First-principles data

HSE06 gives Lu₃NbO₇ (space group Pnma, no. 62) a ΔH_f of -3.4 eV per atom.
SevenNet-0 (machine-learned potential) predicts that Ba₂CuF₆ (space group I4/mmm, no. 139) has a ΔH_f of -3.1 eV per atom.
rVV10 predicts that C5H8Cl8Nb2O5 (space group P21/c) has a ΔH_f of -1.0 eV per atom.
PBEsol gives CuLuTe2 (space group R-3m) a ΔH_f of -0.6 eV per atom.
MS2 gives HfTaVN3 (space group P3m1) a ΔH_f of -1.3 eV per atom.
HSE06 gives ordered Ti₀.₀₆₂₅Zr₀.₉₃₇₅ (space group Pm-3m, no. 221) a ΔH_f of 0.2 eV per atom.
BEEF-vdW gives orthorhombic CsPbBr3 (space group Pnma) a ΔH_f of -1.5 eV per atom.
PET-OMAD-S (machine-learned potential) predicts that Ti₈AgPdZn₂ (space group I4/mmm, no. 139) has a ΔH_f of -0.2 eV per atom.
optB88-vdW gives SrScAg₂Ga₂ (space group P-3m1, no. 164) a ΔH_f of -0.5 eV per atom.
PET-OMat-S (machine-learned potential) gives Mg2ZrCrN4 (space group P2/m) a ΔH_f of -1.0 eV per atom.
LAK gives Ti₂Pd₃NiGe₃ (space group Amm2, no. 38) (remark: doubtful: it includes the strain energy of another functional's geometry) a ΔH_f of -0.4 eV per atom.
PET-OMat-S (machine-learned potential) predicts that FeNi5 (space group Cmmm) has a ΔH_f of -0.1 eV per atom.
BEEF-vdW gives NbSeS (space group Pm, no. 6) (remark: doubtful: it includes the strain energy of another functional's geometry) a ΔH_f of -0.9 eV per atom.
rMS-RPBEl predicts that Nb8Ga (space group I4/mmm) (remark: doubtful: it includes the strain energy of another functional's geometry) has a ΔH_f of -0.1 eV per atom.
HSE06 predicts that Ba3La6CoRu2 (space group P-31m) has a ΔH_f of -0.1 eV per atom.
PET-OMAD-S (machine-learned potential) gives Cu₄GeSb₃ (space group Pm-3m, no. 221) a ΔH_f of 0.2 eV per atom.